First-principles data

Q: What does DFT-r2SCAN give for Ba₂NpVO₆ in #225?
A: The net moment is 0.00 μB per atom.

Task: estimate the DFT-r2SCAN result for Hf₄Ru₁₂C₃ in #123.
Answer: net moment 0.00 μB per atom

Task: estimate the r²SCAN+U result for Mn₂InTaO₆ in #146.
Answer: net moment 0.00 μB per atom

Task: estimate the r²SCAN+U result for TlFeP₃O₉ in #1.
Answer: net moment 0.00 μB per atom

Task: estimate the r²SCAN+U result for Mn13Al4Sb2Si2O28 in C2/m.
Answer: net moment 0.10 μB per atom

Q: What does DFT-r2SCAN give for Sr₃Cu₃(PO₄)₄ in #15?
A: The net moment is 0.00 μB per atom.

Task: estimate the DFT-r2SCAN result for CoNi₉Cu₂ in #123.
Answer: net moment 0.65 μB per atom

Task: estimate the r²SCAN+U result for La₈CoMn₇O₂₄ in #221.
Answer: net moment 0.70 μB per atom

Task: estimate the DFT-r2SCAN result for LaAu₂F₈ in #97.
Answer: net moment 0.09 μB per atom

Q: What does r²SCAN+U give for InTi₂F₈ in #71?
A: The net moment is 0.09 μB per atom.

Q: What does DFT-r2SCAN give for WPd₆Al in #123?
A: The net moment is 0.08 μB per atom.

Q: What does DFT-r2SCAN give for Sc₂Ga in #194?
A: The net moment is 0.30 μB per atom.